Calculated properties

[AM05] InCu2Sb (P-6m2): elastic constant C13 = 53.52 GPa, elastic constant C33 = 159.2 GPa, elastic constant C44 = 49.05 GPa, Poisson's ratio (Hill average) = 0.341, longitudinal speed of sound in a polycrystal = 3.969 km/s, transverse speed of sound in a polycrystal = 1.949 km/s
[DFT-PBEsol] ordered TaAs0.5P0.5 (P-6m2, no. 187): elastic constant C13 = 159.8 GPa, elastic constant C33 = 414.4 GPa, elastic constant C44 = 205.0 GPa, Poisson's ratio (Hill average) = 0.241, longitudinal speed of sound in a polycrystal = 5.550 km/s, transverse speed of sound in a polycrystal = 3.240 km/s
[DFT-PBE] Li4AgCl5 (I4/mmm, no. 139): elastic constant C13 = 23.64 GPa, elastic constant C33 = 41.71 GPa, elastic constant C44 = 14.82 GPa, Poisson's ratio (Hill average) = 0.313, longitudinal speed of sound in a polycrystal = 4.273 km/s, transverse speed of sound in a polycrystal = 2.228 km/s
[DFT-PBEsol] Y2CoAgSb2 (R3m, no. 160): elastic constant C13 = 60.48 GPa, elastic constant C33 = 149.3 GPa, elastic constant C44 = 54.30 GPa, Poisson's ratio (Hill average) = 0.276
[DFT-PBEsol] AuCuSn2 (P-3m1, no. 164): elastic constant C13 = 64.09 GPa, elastic constant C33 = 174.0 GPa, elastic constant C44 = 43.82 GPa
[DFT (LDA)] ordered Ta0.5Nb0.5C (P4/mmm, no. 123): elastic constant C13 = 108.5 GPa, elastic constant C33 = 845.9 GPa, elastic constant C44 = 200.1 GPa
[PBE+D3(BJ)] InGa3Se3S (P3m1): elastic constant C13 = 10.31 GPa, elastic constant C33 = 37.95 GPa, elastic constant C44 = 9.50 GPa
[DFT-PBEsol] YPtCd (I4mm, no. 107): elastic constant C13 = 81.64 GPa, elastic constant C33 = 144.7 GPa, elastic constant C44 = 30.93 GPa, Poisson's ratio (Hill average) = 0.351, longitudinal speed of sound in a polycrystal = 3.703 km/s, transverse speed of sound in a polycrystal = 1.775 km/s
[DFT-PBE] NaScPd2 (P4/mmm, no. 123): elastic constant C13 = 37.48 GPa, elastic constant C33 = 62.05 GPa, elastic constant C44 = 26.61 GPa, Poisson's ratio (Hill average) = 0.307, longitudinal speed of sound in a polycrystal = 3.611 km/s, transverse speed of sound in a polycrystal = 1.905 km/s
[DFT-PBE] ordered LiZn0.5Cd0.5P (P-4m2, no. 115): elastic constant C13 = 32.47 GPa, elastic constant C33 = 110.0 GPa, elastic constant C44 = 44.59 GPa
[DFT-PBE] MgCdZn2O4 (P3m1): elastic constant C13 = 82.64 GPa, elastic constant C33 = 191.2 GPa, elastic constant C44 = 30.08 GPa, Poisson's ratio (Hill average) = 0.357, longitudinal speed of sound in a polycrystal = 5.568 km/s, transverse speed of sound in a polycrystal = 2.623 km/s
[DFT-PBEsol] TaVRu2 (P4/mmm, no. 123): elastic constant C13 = 226.0 GPa, elastic constant C33 = 362.8 GPa, elastic constant C44 = 82.62 GPa, Poisson's ratio (Hill average) = 0.361, longitudinal speed of sound in a polycrystal = 5.531 km/s, transverse speed of sound in a polycrystal = 2.582 km/s